Simulation summary

LaNiSiN (P4/nmm, #129)
functional: DFT-LDA
remark: doubtful: it includes the strain energy of another functional's geometry
E_f: -1.24 eV atom⁻¹

TaCo8 (I4/mmm, #139)
functional: HSE
remark: doubtful: it includes the strain energy of another functional's geometry
E_f: -0.07 eV atom⁻¹

BaPdZnAl (R3m, #160)
functional: GGA-PBEsol
E_f: -0.47 eV atom⁻¹

Ba2SrCaSeS3 (Pm, #6)
functional: PET-MAD-S 1.6 (machine-learned potential)
E_f: -2.43 eV atom⁻¹

LuAgSn (P63mc)
functional: optB88-vdW
remark: doubtful: it includes the strain energy of another functional's geometry
E_f: -0.40 eV atom⁻¹

LaTe2S (Cmcm, #63)
functional: r2SCAN+D4
remark: doubtful: it includes the strain energy of another functional's geometry
E_f: -1.53 eV atom⁻¹

Y6Al2N (Fm-3m)
functional: PET-MAD-S 1.6 (machine-learned potential)
E_f: -0.67 eV atom⁻¹

YScZr6Cu4 (I4mm, #107)
functional: PET-OMat-S (machine-learned potential)
E_f: -0.11 eV atom⁻¹

HfTiNi2Si2 (R3m, #160)
functional: GGA-PBEsol
E_f: -0.82 eV atom⁻¹

CaSn2Bi2 (R-3m)
functional: DFT-LDA
remark: doubtful: it includes the strain energy of another functional's geometry
E_f: -0.30 eV atom⁻¹

Zn3Cd3B2P2O14 (P1, #1)
functional: r²SCAN
E_f: -2.08 eV atom⁻¹

Ti6AlSn (P-3m1)
functional: PET-OMAD-S (machine-learned potential)
E_f: -0.31 eV atom⁻¹

RbIn3 (I-4m2, #119)
functional: GGA-PBEsol
E_f: -0.12 eV atom⁻¹

Mg4Rh2PtAu (R-3m)
functional: BEEF-vdW
remark: doubtful: it includes the strain energy of another functional's geometry
E_f: -0.63 eV atom⁻¹

Ru2Cu3Al5 (C2/m, #12)
functional: r²SCAN
E_f: -0.42 eV atom⁻¹

HfTa2MoC4 (C2/m, #12)
functional: PET-OMAD-S (machine-learned potential)
E_f: -0.60 eV atom⁻¹

Ta2C (Pnma, #62)
functional: r²SCAN
E_f: -0.72 eV atom⁻¹
experimental value: Ta2C (P-3m1): formation enthalpy -51 kcal/mol (298 K)

NaGeP (P63mc)
functional: r²SCAN
E_f: -0.36 eV atom⁻¹

In3GaTeSe3 (Pm)
functional: rev-vdW-DF2
E_f: -0.44 eV atom⁻¹

Cr2Hf2C3 (R3m)
functional: rev-vdW-DF2
remark: doubtful: it includes the strain energy of another functional's geometry
E_f: -0.42 eV atom⁻¹

Lu4S5O3 (Cm, #8)
functional: DFT-LDA
remark: doubtful: it includes the strain energy of another functional's geometry
E_f: -2.29 eV atom⁻¹

Y5P4S (I4/m, #87)
functional: SevenNet-0 (machine-learned potential)
E_f: -1.76 eV atom⁻¹

Mg7In2Ga2 (C2/m, #12)
functional: HSE
remark: doubtful: it includes the strain energy of another functional's geometry
E_f: -0.07 eV atom⁻¹

Ta2Nb2Mn (I4/mmm, #139)
functional: r²SCAN
E_f: -0.01 eV atom⁻¹